DFT results

SiC (F-43m), Tl on Si's site at the antiphase boundary on (110), after sliding sideways from the ideal structure, charge -1 / r2SCAN / dNN(Tl), site closest to fault plane 2.166 Å / nearest-neighbor distance of Tl far from the fault 2.165 Å
extra Tl atom in OSG (SiCOH) in which one quarter of the bridges are CH₂, charge 0, mean over cells' lowest sites / r2SCAN (remark: this method missed its lab check; the glass is a bond-switching model) / dNN of Tl 3.02 Å